First-principles data

| Crystal | Space group | System | Functional | Remark | Result |
|---|---|---|---|---|---|
| NiSeS | P213 | (001) surface, 8.5 Å film | r2SCAN | - | work function 4.90 eV |
| intermetallic Ta3V8Au | P3m1 | neutral vacancy on the Ta sublattice (v(Ta)) (next to 4 Ta and 12 V), 36-atom cell, from the pure elements | OFR2 | doubtful: it includes the strain energy of another functional's geometry | energy of formation 5.79 eV |
| SnPtS2Te2 | P3m1 | - | r2SCAN+rVV10 | doubtful: it includes the strain energy of another functional's geometry | formation enthalpy -0.47 eV per atom |
| intermetallic CaPtZnAl2(1 0 0) slab | I4mm | 12.4 Å film | r2SCAN+rVV10 | - | work function 4.02 eV |
| ordered MgAg2Sn0.5Ge0.5Se4 | C2 | - | LDA | - | computed Eg 0.25 eV |
| zirconium niobium ruthenium carbide (ZrNbRuC) | P-6m2 | (11-20) slab, 7.8 Å film | EV93 | - | N(E) within ~0.2 eV of EF 0.554 states/eV per atom |
| chalcopyrite zinc silicon arsenide | - | In-on-Si substitution (InSi), 1 in 8 | LDA | doubtful: it includes the strain energy of another functional's geometry | substitutional energy 0.56 eV |
| vanadium silicide (V5Si) | Cmmm | (0 1 0) slab, 18.3 Å film | optB88-vdW | - | work function 4.68 eV |
| gold indium antimonide (Au4InSb3) | Cm | - | PBEsol | - | formation enthalpy -0.10 eV per atom |
| cesium thallium antimonide (Cs2TlSb) | Imm2 | - | r2SCAN | - | lattice parameter a 4.656 Å; lattice parameter b 6.361 Å; lattice parameter c 12.39 Å |
| barium titanate (BaTiO3) | C2221 | Ni-on-Ti substitution (NiTi) (site 1 of 2), 1 in 6 | PBEsol | - | substitutional energy 8.13 eV |
| K3OBr(1 0 0) slab | P4/mbm | 14.5 Å film | mBEEF | - | valence band maximum below the vacuum level 1.77 eV |
| YSnSe2O | P4/nmm | neutral Se-on-Sn antisite defect (SeSn), 30-atom cell | r2SCAN+D3(BJ) | doubtful | N(E) within ~0.4 eV of EF 0.175 states/eV per atom |
| Y3PS2 | P-3m1 | - | PBEsol | - | N(E) within ~0.4 eV of EF 0.351 states/eV per atom |
| intermetallic Cu2Al | - | film, in (001) orientation,, about 11 Å thick | WC | - | N(E) within ~0.2 eV of EF 0.267 states/eV per atom |
| intermetallic IrNiCu4Ag | Cm | - | HSE06 | - | N(E) within ~0.4 eV of EF 0.395 states/eV per atom; mixing enthalpy with respect to Cm IrNiCu5 and Cm IrNiAg5 43.91 meV per atom |
| InAsS3 | - | 2D sheet | r2SCAN | - | lattice parameter a 3.697 Å; lattice parameter b 6.365 Å; thickness between the outermost atoms 6.361 Å |
| intermetallic NbW6 | C2/m | - | r2SCAN | - | N(E) within ~0.4 eV of EF 0.373 states/eV per atom |
| ordered BaIn2.5Ga1.5 | P-4m2 | - | r2SCAN | - | mean atomic volume 27.2 A^3/atom |
| intermetallic Mg3Ir2RhIn3(10-10) slab | P-62m | 6.6 Å film | HISS | doubtful: it includes the strain energy of another functional's geometry | surface energy γ 1.48 J/m2 |
| tritin tetroxide (Sn3O4) | Pbam | (1 0 0) slab, 7.3 Å film | r2SCAN | doubtful: it includes the strain energy of another functional's geometry | surface energy γ 0.30 J/m2 |
| V5Ru6Si | Cmmm | - | r2SCAN | - | N(E) within ~0.4 eV of EF 1.008 states/eV per atom |
| Mg5Pt6Al | Immm | (001) surface, 6.2 Å film | HSE06 | - | computed Eg 0.00 eV |
| scotlandite (lead sulfite) | - | (0 1 0) slab, 8.0 Å film | PBEsol | - | valence band maximum below the vacuum level 6.00 eV |